Calculated properties

formula, space group, case, theory, remark, result
"zinc-blende SiC (3C, F-43m) with 3.12% Se substitution on the C sublattice (1.5×10²¹ dopants/cm³)", -, "periodic dopants in charge state q = 0, undoped lattice parameters from r2SCAN, w/o SOC", r²SCAN, the same calculation in HSE06 missed its lab check, "optical mass m_opt of the unperturbed host bands filled to the same electron concentration 0.413 m_0; unscreened ħω_p (undoped host, rigid bands, same electron concentration) 3.18 eV"
Mn monomer on Al(110), -, -, r2SCAN+rVV10, "this method missed its lab check on barriers; the adatom is metastable, as it's lower once it enters or rearranges the surface", "hopping diffusion barrier E_hop along the lowest-barrier direction 0.559 eV; adatom migration barrier for hopping in the second most favorable direction 1.226 eV; adatom–surface atom exchange barrier, Eex 0.433 eV"
β-Si3N4, P63/m, "Al on Si's site next to Si on N's site, on the N site with 3 Si neighbours at a mean 1.74 Å, net spin 1 μB at charge -1 and 0 μB at charge -2", r²SCAN, one charge is never the lowest (negative U); the pair isn't bound at some charges; such energies were too low in their lab check, "vertical emission energy for radiative electron capture at charge state -1 1.12 eV; E_abs for electron photoemission to the conduction band from q = -2 (vertical) 3.10 eV; Eem^vert (h⁺ capture, initial q = -2) 1.88 eV; vertical optical transition energy for hole ionization at q = -1 3.87 eV"
orthorhombic tantalum(V) nitride, -, "iridium substitutional on tantalum (IrTa), 8f Wyckoff site, 6 N neighbours, mean distance 2.09 Å", G0W0@r2SCAN + r2SCAN relaxation energies, "spin-orbit coupling matters here, and is left out; less sure for a partly filled d or f shell; a charge may not be stable; not converged with the cell's size; not checked against measurements", charge-state transition level (+1/0) referenced to the VBM 0.74 eV; charge-state transition level (0/-1) referenced to the VBM 0.87 eV
gallium arsenide (GaAs), -, "oxygen-tellurium pair (OAs–TeAs), charge +1, spin 1/2, about C1 symmetry, nucleus: Ga with 4 As at 2.45 Å, 4.05 Å from the atom with the most spin, the higher in isotropic coupling's size of 2 such", HSE, this charge is never the stable one; the isotropic part lacks core polarization, smallest-magnitude principal value of the ⁶⁹Ga hyperfine tensor 115 MHz; middle principal value of A(⁶⁹Ga) by magnitude 117 MHz; largest-magnitude principal value of the ⁶⁹Ga hyperfine tensor 133 MHz
SiH4 adsorbed on the Ru/Si-terminated (110) facet of RuSi with CsCl-type structure at an Si precoverage of 14.4 per nm², -, A = 0.97 nm², optB88-vdW//rev-vdW-DF2, the same calculation in rev-vdW-DF2 missed its lab check on clean surfaces; an adsorbed state may be short-lived; it may split as it lands; it binds differently on the clean surface, change in adsorption energy relative to the clean surface (positive = weaker binding) 1.09 eV
Lu(iPr-guan)3 crystal, -, "molecular crystal, space group P-1, Z = 2 in the primitive cell, hypothetical structure based on the Er analogue", r2SCAN-D4//rev-vdW-DF2, the same calculation in rev-vdW-DF2 missed its lab check on differences between like compounds, electronic sublimation energy (no vibrational corrections) 131.5 kJ mol⁻¹; enthalpy change on sublimation at 298 K 128.0 kJ mol⁻¹; ΔE_disp (D4 part of the static sublimation energy) 99.4 kJ mol⁻¹
H2O2 adsorption complex on clean Pd(111), -, "molecular adsorption, coverage 0.95 nm⁻²", r2SCAN+rVV10, "at best metastable, as a reacted form is lower in r2SCAN+rVV10", surface deformation energy 0.01 eV; adsorbate distortion energy 0.02 eV; interaction energy of the deformed adsorbate and surface -0.67 eV; nonlocal dispersion component of E_ads -0.19 eV; ΔZPVE upon adsorption 0.01 eV; largest harmonic wavenumber of the adsorbed species 3657 cm-1